DFT results

Calculations on a free-standing (001) slab of polar orthorhombic (Pca21) Hf$_{0.5}$Zr$_{0.5}$O$_2$ with 6 cation layers (polar axis c, Hf and Zr in alternate planes, 1×2 cell, with 2 × (OH⁻ added on the positive face and H⁺ added on the negative face), doped with 1 Ti for Hf per 53 Å² cell, dopants in the outermost cation layer at the polarization's negative face) with one-shot HSE06 on r²SCAN+rVV10 orbitals and geometries (remark: not checked against measurements) yield a solution energy relative to rutile TiO$_2$ and monoclinic HfO$_2$ of -0.416 eV per Ti.

Calculations on a free-standing (-111) film of 6 cation layers cut from monoclinic (P21/c) ZrO2 (bare, doped with 1 Ti for Zr per 44 Å² cell, dopants in the middle layers) with one-shot HSE06 on r²SCAN+rVV10 orbitals and geometries (remark: not checked against measurements) yield a solution energy relative to rutile TiO$_2$ and monoclinic ZrO$_2$ of 0.450 eV per Ti.